First-principles data

Formula & Space group & Case & Functional & Remark & Result \\
\hline
3R-MoS$_{2}$ & - & Pt$_{Mo}$ & r²SCAN+rVV10 with HSE06 band edges & spin-orbit coupling matters here, and is left out; less sure for a partly filled d or f shell; a charge may not be stable & transition level above valence band (-1/-2) 1.27 eV; transition level below conduction band (-1/-2) 0.16 eV \\
amorphous 3:1:1 indium-gallium-zinc oxide & - & O atom (bonded to 4 In; 2.92 Å from the defect) at interstitial H (charge +1; as a hydroxyl; nearest metals In at 2.5 Å, Ga at 2.6 Å, Zn at 2.6 Å, In at 2.6 Å and In at 2.7 Å) & r2SCAN & such values missed their lab check; a learned potential made the glass & quadrupole coupling C_Q of ¹⁷O 2.19 MHz; field-gradient asymmetry η 0.28 \\
an N dangling bond (backed by two Si and one Ga) with added F near the interface of Si3N4 on the polar faces of Al0.25Ga0.75N & - & 1.3 Å into the amorphous Si3N4 from interface 1, the metal face, (0001), of Al0.25Ga0.75N against Si3N4 & HSE06 & one site in one model; a lower structure may be missing; the passivant doesn't stay bonded at the defect; the defect moves or rebonds away from this site; this method missed its lab check & transition level above valence band of Al0.25Ga0.75N (-1/-2) 1.60 eV \\
Ce-alloyed polar Pca2₁ Hf$_{0.5}$Zr$_{0.5}$O$_{2}$ with Ce on 6.25% of cation sites & - & clamped to the polar phase's (001) plane at +3% biaxial strain, in its own lowest orientation, one quasi-random Hf15Zr15Ce2O64 cell & LDA & not checked against measurements & calculated band gap (counting any defect levels) 2.04 eV \\
clean InN(0001) surface with indium adatoms in a (2×2) arrangement & - & reaction N2H4(g) → N2H3* + H* (dissociative adsorption; N2H3 goes to the In rest atom and H to the In adatom) at an adatom and the nearest rest atom (bare In and bare In), 1.30 nm² cell & r²SCAN+rVV10 & its electronic state is in doubt & Bader charge of the reacting N atom at the transition state -0.80 e; Bader charge of the reacting H atom at the transition state -0.15 e \\
GaAlSb2 & P-4m2 & Pb on Ga's site, an ordered alloy & DD-RSH-CAM & a charge may not be stable; this method missed its lab check & lowest stable charge -1 e \\
gaseous SiMe3(iPr) & - & name: isopropyltrimethylsilane & binary-encounter-Bethe (BEB) theory on Hartree-Fock orbitals with an ωB97M-V threshold & this method missed its lab check & peak total electron-impact ionization cross section 20.1 Å² \\
a Ge dangling bond (backed by three Ge) near the interface of GeO2 on Ge(110) & - & 0.8 Å into the Ge from interface 2, total charge 0, reaction: Ge• + H2 → Ge-H + H & HISS + transition-state theory with a kT/h prefactor & one path at one site in one model; the released atom ends up bonded, not free; not checked against measurements & log10 of the zero-point-corrected forward rate per second (at 125 °C) -1.1; log10 of the zero-point-corrected forward rate per second (at 400 °C) 4.8; log10 of the zero-point-corrected reverse rate per second (at 125 °C) 3.7; log10 of the zero-point-corrected reverse rate per second (at 400 °C) 7.7 \\